Calculated properties

At the DFT-HSE06 level, Na3TaTe4 [R3m] shows a theoretical VBM–CBM gap of 1.46 eV.
At the GW (G0W0@r²SCAN) level, the (010) surface plane of Sr3SSe2 [Immm] (thickness t = 9.2 Å) shows a theoretical VBM–CBM gap of 4.45 eV.
According to r²SCAN+D3(BJ), SbAsP6 [R3] has a theoretical VBM–CBM gap of 0.98 eV.
At the DFT-HSE06 level, the (11-20) surface plane of NiAl5 [P-3m1] (thickness t = 8.4 Å) shows a theoretical VBM–CBM gap of 0.00 eV.
At the TASK level, Cs3KRb2S6 [Imm2] shows a theoretical VBM–CBM gap of 3.15 eV.
At the DD-r²SCANH level, AlBr3 [C2/m] shows a theoretical VBM–CBM gap of 6.25 eV.
At the WC level, ScSH [P-6m2] shows a theoretical VBM–CBM gap of 0.77 eV.
According to GAM, the (001) surface plane of SrYO [C2/m] (thickness t = 7.8 Å) has a theoretical VBM–CBM gap of 0.00 eV.